Compound, System, Functional, Result
the product complex of the gas-phase protolysis W((CH3)3CN)2(N(CH3)2)2 + CH3OH → W((CH3)3CN)2(N(CH3)2)(CH3O) + HN(CH3)2, singlet, ωB97X-D3(BJ), W-N distance (bond that the reaction breaks) 2.45 Å; W-N Mayer bond order (bond that the reaction breaks) 0.29; H-O distance (bond that the reaction breaks) 3.53 Å; H-O Mayer bond order (bond that the reaction breaks) 0.00; W-O distance (bond that the reaction forms) 1.96 Å; W-O Mayer bond order (bond that the reaction forms) 0.89
the intermediate in the aqueous cleavage of the W-N bond of WO2(OH)-NHWO2OH (a cluster model of the oxidised surface of a nitride of W) by H2O2 (keeping its O-O bond), "3 further explicit waters, etchant at 1 mol/L, a path on which the metal first binds the new group; at this point: with the bond whole and a new group other than water on the metal", B3LYP-D4/C-PCM, W-N distance (bond to the leaving group) 2.401 Å